Computed values

crystal, space group, system, functional, remark, result
MgSn2, C2/m, "(110) surface, 12.3 Å film", r2SCAN meta-GGA, -, electronic density of states near the Fermi level (within about 0.2 eV) 0.413 states/eV per atom
tetragonal In3Ti (100), No. 139, 4.2 Å slab, GGA-PBEsol, doubtful, electronic density of states near the Fermi level (within about 0.2 eV) 1.055 states/eV per atom
orthorhombic CMoS (010), No. 36, 20.2 Å slab, r²SCAN-L, -, electronic density of states near the Fermi level (within about 0.2 eV) 0.424 states/eV per atom
rock-salt neptunium monotelluride (110), -, 12.9 Å slab, r2SCAN meta-GGA, doubtful, electronic density of states near the Fermi level (within about 0.2 eV) 0.836 states/eV per atom; spin polarization near the Fermi level 48.41 %
FeGaV, -, "slab model of the (110) surface, film thickness ~10 Å", HSE12, -, electronic density of states near the Fermi level (within about 0.2 eV) 0.354 states/eV per atom
orthorhombic Zn3Zr2 (100), No. 43, 4.6 Å slab, GGA-PBEsol, -, electronic density of states near the Fermi level (within about 0.2 eV) 0.913 states/eV per atom
RhPt3, R-3m, "(11-20) surface, 5.5 Å film", r2SCAN meta-GGA, -, electronic density of states near the Fermi level (within about 0.2 eV) 1.684 states/eV per atom
tetragonal Fe3MnNi2 (110), No. 99, 8.0 Å slab, BEEF-vdW, -, electronic density of states near the Fermi level (within about 0.2 eV) 1.020 states/eV per atom; spin polarization near the Fermi level -69.56 %; largest single-site spin moment (m_max) 3.650 μ_B
tetragonal In2PtSc (100), No. 139, 11.2 Å slab, GGA-PBEsol, -, electronic density of states near the Fermi level (within about 0.2 eV) 0.555 states/eV per atom
MoMnIrSi, F-43m, "(110) surface, 4.2 Å film", PBEsol+SOC, doubtful, electronic density of states near the Fermi level (within about 0.2 eV) 0.761 states/eV per atom; largest single-site spin moment (m_max) 3.328 μ_B; magnitude of the largest atomic orbital magnetic moment 0.038 μ_B
ZrAu2, -, "(100) film, about 7 Å thick, with Ag for the outermost Au", r2SCAN meta-GGA, -, electronic density of states near the Fermi level (within about 0.2 eV) 0.942 states/eV per atom
IrGaGe2, Cmcm, "(110) surface, 3.6 Å film", HSEsol, doubtful, electronic density of states near the Fermi level (within about 0.2 eV) 0.249 states/eV per atom
hexagonal AlCuLu (10-10), No. 189, 6.0 Å slab, r2SCAN meta-GGA, doubtful, electronic density of states near the Fermi level (within about 0.2 eV) 0.871 states/eV per atom
gallium (Ga), -, "slab model of the (010) surface, film thickness ~12 Å", vdW-DF-cx, doubtful, electronic density of states near the Fermi level (within about 0.2 eV) 0.407 states/eV per atom
tetragonal Au3Pd4Ti4 (001), No. 139, 15.7 Å slab, GAM, -, electronic density of states near the Fermi level (within about 0.2 eV) 1.229 states/eV per atom
tetragonal Mo2PtTi3, No. 123, -, r²SCAN+SOC, -, electronic density of states near the Fermi level (within about 0.2 eV) 0.937 states/eV per atom
tetragonal AlCaGePt2 (100), No. 129, 8.2 Å slab, rMS-RPBEl, -, electronic density of states near the Fermi level (within about 0.2 eV) 0.466 states/eV per atom
tetragonal Cu2InSc2 (100), No. 127, 7.1 Å slab, GGA-PBEsol, doubtful, electronic density of states near the Fermi level (within about 0.2 eV) 0.997 states/eV per atom
Ag2SbF8, C2/m, "(010) surface, 7.7 Å film", GGA-PBEsol, -, electronic density of states near the Fermi level (within about 0.2 eV) 0.346 states/eV per atom
SrRh2Al2, P4/nmm, "(100) surface, 6.5 Å film", r2SCAN meta-GGA, -, electronic density of states near the Fermi level (within about 0.2 eV) 0.457 states/eV per atom
trigonal dititanium nitride (Ti2N), No. 162, -, BEEF-vdW, -, electronic density of states near the Fermi level (within about 0.2 eV) 0.860 states/eV per atom
VTaCSe2, P3m1, "sheet, 2 layers", r²SCAN+rVV10, -, electronic density of states near the Fermi level (within about 0.2 eV) 0.218 states/eV per atom
tetragonal cobalt distannide (CoSn2), No. 140, "(101)-oriented surface, 10.2 Å slab", GGA-PBEsol, -, electronic density of states near the Fermi level (within about 0.2 eV) 0.750 states/eV per atom
tetragonal HfIn4Pd5 (110), No. 123, 9.4 Å slab, r²SCAN+D3(BJ)-ATM+SOC, doubtful, electronic density of states near the Fermi level (within about 0.2 eV) 0.394 states/eV per atom